Simulation summary

AuSbO2 (P63/mmc) was studied in MACE-MPA-0 (machine-learned potential), where its Voigt–Reuss–Hill shear modulus equals 15.41 GPa, its polycrystalline Young's modulus (Hill) equals 43.20 GPa, its second-order elastic constant C11 equals 80.78 GPa, its second-order elastic constant C12 equals 54.49 GPa, its second-order elastic constant C13 equals 66.30 GPa and its second-order elastic constant C33 equals 180.3 GPa. Within MACE-MPA-0 (machine-learned potential), monoclinic Ga₅P₂As₂Sb (C2) is found to have a Voigt–Reuss–Hill shear modulus of 37.18 GPa, a polycrystalline Young's modulus (Hill) of 94.23 GPa, a Poisson's ratio (Voigt–Reuss–Hill average) of 0.267, a Vickers hardness predicted by an empirical model of 5.614 GPa, a longitudinal acoustic velocity (polycrystalline average) of 4.925 km s⁻¹ and a transverse acoustic velocity v_T in polycrystalline form of 2.776 km s⁻¹. tetragonal ZrGd₃O (P4̄m2) was studied in MACE-MPA-0 (machine-learned potential), where its Voigt–Reuss–Hill shear modulus equals 44.82 GPa, its polycrystalline Young's modulus (Hill) equals 114.0 GPa, its Poisson's ratio (Voigt–Reuss–Hill average) equals 0.271, its longitudinal acoustic velocity (polycrystalline average) equals 4.159 km s⁻¹, its transverse acoustic velocity v_T in polycrystalline form equals 2.330 km s⁻¹ and its Debye temperature Θ_D from the average sound velocity equals 270.4 K. Within MACE-MPA-0 (machine-learned potential), monoclinic ordered Sr₀.₅Ba₀.₅O₂ (C2/m) is found to have a Voigt–Reuss–Hill shear modulus of 38.94 GPa, a polycrystalline Young's modulus (Hill) of 100.6 GPa, a Poisson's ratio (Voigt–Reuss–Hill average) of 0.292, a longitudinal acoustic velocity (polycrystalline average) of 5.165 km s⁻¹, a transverse acoustic velocity v_T in polycrystalline form of 2.800 km s⁻¹ and a Debye temperature Θ_D from the average sound velocity of 368.4 K. orthorhombic VCuIn₂S₄ (Amm2) was studied in MACE-MPA-0 (machine-learned potential) (remark: doubtful: it relaxed to a cell whose proportions differ from the given one's by over 8%), where its Voigt–Reuss–Hill shear modulus equals 6.85 GPa, its polycrystalline Young's modulus (Hill) equals 19.61 GPa, its Poisson's ratio (Voigt–Reuss–Hill average) equals 0.431, its longitudinal acoustic velocity (polycrystalline average) equals 3.639 km s⁻¹, its transverse acoustic velocity v_T in polycrystalline form equals 1.268 km s⁻¹ and its Debye temperature Θ_D from the average sound velocity equals 150.9 K. hexagonal Ni₃Co₂Hf₃ (P6̄2m) was studied in SevenNet-0 (machine-learned potential) (remark: doubtful: it relaxed to a cell whose proportions differ from the given one's by over 8%), where its Voigt–Reuss–Hill shear modulus equals 29.98 GPa, its polycrystalline Young's modulus (Hill) equals 84.82 GPa, its second-order elastic constant C11 equals 191.1 GPa, its second-order elastic constant C12 equals 142.7 GPa, its second-order elastic constant C13 equals 153.7 GPa and its second-order elastic constant C33 equals 211.7 GPa. monoclinic C₇H₅P (Pc) (same cell size and shape as C₇H₅As) was studied in r2SCAN+D3(BJ), where its Voigt–Reuss–Hill shear modulus equals 3.12 GPa, its polycrystalline Young's modulus (Hill) equals 7.89 GPa and its Poisson's ratio (Voigt–Reuss–Hill average) equals 0.264. rhombohedral MnGeO₃ (manganese metagermanate) (R32) was studied in r²SCAN (remark: not the ground state), where its Voigt–Reuss–Hill shear modulus equals 74.64 GPa, its polycrystalline Young's modulus (Hill) equals 198.9 GPa, its second-order elastic constant C11 equals 313.2 GPa, its second-order elastic constant C12 equals 179.1 GPa, its second-order elastic constant C13 equals 120.1 GPa and its second-order elastic constant C33 equals 320.8 GPa.